DFT results

formula & symmetry & method & remark & energy of mixing from Ni2CuAl5 and Ni2AuAl5 in the P2 structure [meV/atom] \\
\hline
Ni4CuAuAl10 & C2 & DFT-LDA & doubtful: it includes the strain energy of another functional's geometry & -1.580 \\